Calculated properties

formula	space group	system	method	remark	electron affinity [eV]
CaP4 (010)	P21/c	film thickness 12.9 Å	vdW-DF3-opt2	-	3.9
ordered In0.75Ga0.25Te0.125Se0.875	-	2D sheet	DFT (PBEsol)	doubtful	4.2
InSiS3	C2/m	2D sheet, number of layers: 2	r2SCAN+rVV10	-	4.3
In3NP2 (110)	Cmc21	film thickness 3.8 Å	N12	-	3.2